H at the coincidence interface of Cu(111) with two sheets of graphene, one solute atom per 0.66 nm², matched at 12:13 surface cells, rotated by 16.1°, graphene strained by -1.5% and -1.5% / rev-vdW-DF2 (remark: the same calculation in r2SCAN missed its lab check; an idealized interface, with no sites tried inside the graphene) / change in work of separation per solute atom (Rice-Wang model, solute left on the graphene surface, negative for embrittlement): 1.69 eV
a shorted capacitor of wurtzite Al0.67Sc0.33N (0001) between Al(111) electrodes, 8 cation planes thick, ordered alloy with zigzag chains of the rarer cation, fcc Al strained to fit the film, abrupt single-domain model, with 1/3 H added for each outermost cation at its top interface, polarized toward the top interface / PBEsol on r2SCAN+rVV10 geometries (remark: not checked against measurements; an electrode reconstructed; an electrode reconstructed in the reference capacitor; includes any change in the interface's reconstruction) / energy change from the stoichiometric interface (relative to H2 at 0 K, uncorrected): 0.04 eV per H added
TiO2 (brookite, 8 f.u.) with Y-for-Ti substitution (×2) and O vacancy (×1), stress-free P-1 cell, most stable atomic arrangement found / r2SCAN+rVV10 (remark: not checked against measurements; the brookite cell is partly reconstructed; the brookite cell's phonons weren't tested) / avg. bond distance for Ti: 1.915 Å / effective coordination number (ECN) of titanium: 5 / avg. bond distance for Y: 2.291 Å / effective coordination number (ECN) of yttrium: 6.9
hydrogen interstitial (H_i) in amorphous Ga-Zn oxide with Ga:Zn = 1:1, average over samples, Fermi energy at the conduction band bottom, with respect to ½H2 / DFT-r2SCAN (remark: a learned potential made the glass; not checked against measurements) / E_f at the most stable site (q = +1): -0.65 eV / formation energy at the most stable site in charge state -1 (hydride only at charge -1): 0.28 eV
HfO2/SiO2 on s-Si0.5Ge0.5(001) (pseudomorphic to Si), Si atom (bonded to 2 O at 1.63 to 1.65 Å and 2 Ge at 2.34 to 2.39 Å; 0.5 Å into the Si0.5Ge0.5 from the Si0.5Ge0.5/SiO2 interface at the channel's upper face) in a stack / HSE06 ΔSCF (remark: atoms' shifts narrowly missed their lab check; one small model of the interface; the alloy is an ordered stand-in; the frozen core made Si's shifts 12% too large in test molecules) / ΔBE(Si 2p) vs. the Si0.5Ge0.5 interior mean: 1.70 eV
Al(111) surface carrying 4.8 adsorbed oxygen atoms per nm², with no termination before adsorption, reaction H2O(g) → O(surface) + H2(g), 0.83 nm^2 surface supercell / RPBE//r2SCAN+rVV10 (remark: r2SCAN+rVV10 missed its lab check) / mean ΔE_rxn from zero up to this coverage: -1.70 eV
a-InGaZnO4 obtained at a quenching rate of 270 K ps⁻¹, O atom (bonded to 3 In and 1 Zn at 1.98 to 2.41 Å), melt-quench model no. 6, without defects / DFT-r2SCAN (remark: such values missed their lab check; a learned potential made the glass) / ¹⁷O quadrupole coupling C_Q (eQV_zz/h): -2.41 MHz / EFG asymmetry parameter η: 0.88
SiOCH model surface of methylated a-SiO2 (2.8 Si-CH3/nm², 1.4 OH/nm²), reaction O-H* + Ru(EtCp)2 → O-Ru(EtCp)* + EtCpH (Ru(EtCp)2 = bis(ethylcyclopentadienyl)ruthenium) at a full inhibitor layer of butyltrihydroxysilane (bound by Si(nBu)(OH)3 → SiC4H11O3* + H*; 2.8 per nm²), simulation cell cross-section 1.45 nm² / r2SCAN+rVV10 (remark: one patch of a glass that a learned potential made; the slab may have a lower form) / transition-state Bader charge of the reacting O atom: -1.45 e / transition-state Bader charge of the reacting H atom: 0.46 e / transition-state Bader charge of the reacting Ru atom: 0.83 e / transition-state Bader charge of the reacting C atom: -0.23 e
gas-phase dissociative ionization e⁻ + MnCp2 → MnCp⁺ + Cp + 2 e⁻ / ωB97M-V//ωB97X-D3(BJ) (remark: not checked against measurements; a ground state's spin is unsure) / thermochemical reaction threshold ΔE(0 K): 9.65 eV
I atom adsorbed on the Si-terminated CoSi2(111) surface / rev-vdW-DF2 (remark: this method missed its lab check on binding energies) / harmonic Gibbs free energy of adsorption at 10 Pa and 200 °C: -1.54 eV / harmonic Gibbs free energy of adsorption at 10 Pa and 300 °C: -1.33 eV / harmonic Gibbs free energy of adsorption at 10 Pa and 400 °C: -1.13 eV
the (41-54) twin boundary in WC-type MoP / DFT-r2SCAN / distance from the center of the largest interstitial hole to the nearest nucleus: 2.21 Å
electron-attachment-induced dissociation of gaseous CS into C⁻ and a neutral sulfur atom / CCSD(T)//ωB97X-D3(BJ) (remark: not checked against measurements) / thermochemical reaction threshold ΔE(0 K): 6.00 eV
amorphous In2O3 containing an O_i defect, charge 0, as a peroxide ion, with O bonded to In at 2.16 Å, In at 2.22 Å, and O bonded to In at 2.11 Å, In at 2.33 Å, In at 2.53 Å / DFT-r2SCAN (remark: a learned potential made the glass) / O–O bond distance: 1.509 Å / highest harmonic frequency from a partial Hessian of the defect atoms only: 839 cm^-1 / avg. Bader charge per atom of that O: -0.71 e
CH2CNH* → CH2CN* + H* step on the Ni-terminated δ-Ni2Si(100) slab (axes b < a < c) / r2SCAN+rVV10//rev-vdW-DF2 (remark: the same calculation in rev-vdW-DF2 missed its lab check) / activation energy (E_a) relative to the adsorbed reactant state: 1.19 eV / TS energy vs. gas-phase reactant: -1.10 eV
an isolated pair of neutral F and Cl atoms, lowest electronic state found, relative to the separate atoms / scalar-relativistic LDA (remark: not checked against measurements) / interaction potential at an internuclear distance of 0.1 Å: 11308.6 eV / interaction potential at an internuclear distance of 0.125 Å: 7936.5 eV / interaction potential at an internuclear distance of 0.15 Å: 5857.0 eV / interaction potential at an internuclear distance of 0.2 Å: 3467.1 eV / interaction potential at an internuclear distance of 0.25 Å: 2183.3 eV / interaction potential at an internuclear distance of 0.3 Å: 1443.3 eV
the gas-phase reaction Al2(CH3CH(CH2)CH3)6 → 2 Al(CH3CH(CH2)CH3)3 / r2SCAN-D4//PBE0-D3(BJ) (remark: not checked against measurements) / reaction enthalpy for dissociation at 298 K: 77.6 kJ/mol
diamond cubic silicon (space group Fd-3m, No. 227), W_{i} defect, charge +1, spin 1/2, about C3v symmetry, nucleus: Si with 4 Si at 2.34 to 2.47 Å and 1 W at 2.44 Å, 2.44 Å from the atom with the most spin, mean of 3 alike / PBEsol on HSE06 geometries (remark: sensitive to the k-mesh) / Voronoi spin population of the atom: 0.018 electrons
H at the Rh/SiO2 coincidence phase boundary, (111) plane of Rh against the O-terminated (0001) plane of α-quartz SiO2, interfacial solute density of one atom per 0.81 nm², 13:4 surface cells in coincidence at 13.9°, SiO2 side strained by -1.5% and -1.5% / RPBE (remark: the same calculation in r2SCAN missed its lab check; an idealized interface, with no sites tried inside the SiO2; the fracture surfaces are metastable; the bare oxygen-rich face may have a lower form) / Rice-Wang change in work of separation per solute atom, solute on the Rh fracture surface (negative if embrittling): 0.40 eV
Li2PtIn (space group F-43m), r2SCAN structure / r2SCAN + SOC / average Fermi velocity: 9.64 ×10⁵ m/s
thermal ALD Ru on Ru(0001), pulse sequence Ru(EtCp)2 → HCHO, doses: 10 Pa for 2 s then 100 Pa for 10 s, with 5 s purges / a mean-field microkinetic model on r2SCAN+rVV10//rev-vdW-DF2 (worse than guessing on published processes) (remark: this model missed its lab check; the model has no sink for the precursor's carbon, so any that stays limits growth; no growth of Ru, with solid C favoured; that may be false, as this functional puts deposition too far uphill) / net Ru atom uptake per ALD cycle at 100 °C: 0.00 atoms/nm² / net Ru atom uptake per ALD cycle at 200 °C: 0.00 atoms/nm² / net Ru atom uptake per ALD cycle at 300 °C: 0.00 atoms/nm² / net Ru atom uptake per ALD cycle at 400 °C: 0.00 atoms/nm²
amorphous In-Ga-O with In:Ga = 3:1, O atom (bonded to 3 In at 2.04 to 2.07 Å), melt-quench model no. 3, without defects / LAK on r2SCAN geometries (remark: such values missed their lab check; a learned potential made the glass) / ¹⁷O quadrupole coupling C_Q (eQV_zz/h): 5.34 MHz
dissociative attachment process e + IrH(PF3)2 → H⁻ + Ir(PF3)2 in the gas phase / r2SCAN-D4//ωB97X-D3(BJ) (remark: not checked against measurements) / thermochemical reaction threshold ΔE(0 K): 2.50 eV
gas-phase ion-pair process e⁻ + SnF(NH2) → SnF⁺ + NH2⁻ + e⁻ / CCSD(T)//ωB97X-D3(BJ) (remark: not checked against measurements) / thermochemical reaction threshold ΔE(0 K): 9.88 eV
Al3Sc (space group Pm-3m), Re on Sc's site / DFT-PBEsol (remark: not checked against measurements) / ΔE_f relative to the most stable Re site (Al-rich limit set by E_f = 0 for a native defect): 0.00 eV / ΔE_f relative to the most stable Re site (Sc-rich limit set by E_f = 0 for a native defect): 2.75 eV / formation energy relative to the most stable Re site, at the midpoint of the chemical potential range: 1.06 eV
gaseous SeO(OH), name: hydroxooxoselenium / ωB97M-V without VV10//ωB97X-D3(BJ) / total dipole moment: 1.43 D
gaseous Hdmae, name: 2-dimethylaminoethanol / PBE0-D3(BJ)//ωB97X-D3(BJ) / ionization energy without geometry relaxation: 8.63 eV / AIE: 7.44 eV
gas-phase abstraction Ru(CH3)Cp(CO)2 + H → Ru(CH2)Cp(CO)2 + H2 / ωB97X-D3(BJ) / first product's Hirshfeld charge on ruthenium: 0.33 e / distance between the two newly bonded H atoms in the second product: 0.76 Å / Mayer bond order (MBO) of the H–H bond formed in the second product: 1.00
monolayer MoS2 with 2.9 O per nm² adsorbed, reaction O(g) → O(surface), 1.40 nm^2 surface supercell / HSE06//r2SCAN+rVV10 (remark: not checked against measurements; this coverage is unstable against its neighbours, or a lower structure was missed) / mean ΔE_rxn from zero up to this coverage: -3.01 eV
reaction tmm* → CH2C(CH)CH2* + H* on Al-terminated θ-CuAl2(001), tmm: trimethylenemethane / harmonic transition-state theory on r2SCAN+rVV10//rev-vdW-DF2 (remark: the same calculation in rev-vdW-DF2 missed its lab check on barriers; the surface itself rearranges) / log10 k_fwd (s⁻¹) at 200 °C: -6.9 / log10 k_fwd (s⁻¹) at 300 °C: -3.4 / log10 k_fwd (s⁻¹) at 400 °C: -0.9 / common logarithm of the rate constant of the back reaction in s⁻¹ per site, at 300 °C and unit coverages: 3.7
Rh2CaB2 (space group Fddd, No. 70), structure optimized with r2SCAN, axes chosen so that c > b > a / LAK / average Fermi velocity: 4.81 ×10⁵ m/s
reaction 2 RuAl(s) + Al(CH3)3(g) → Ru2Al3(s) + 3/4 C(s) + 9/4 CH4(g) / optB88-vdW//rev-vdW-DF2 (remark: this method missed its lab check, putting depositions too far uphill) / reaction energy (electronic): -1.95 eV / ΔG at 200 °C with each gas at 1 bar: -2.24 eV / ΔG at 300 °C with each gas at 1 bar: -2.30 eV / ΔG at 400 °C with each gas at 1 bar: -2.36 eV
Zr2Al2O7 with an amorphous structure, one He atom, at one cell's limiting aperture, a ring window of 2 Al, 2 Zr and 4 O atoms, centered 1.61 Å from the closest atom of the undeformed glass, nearest contact He–O 2.04 Å / PBE0-D3(BJ) on r2SCAN+rVV10 geometries (remark: not checked against measurements; a learned potential made the glass; bonds of the glass change) / permeation activation energy E_P (maximum along the most favorable pathway through the glass, measured from the free gas): 2.03 eV / percolation barrier for diffusion through the glass, measured from the deepest site: 1.93 eV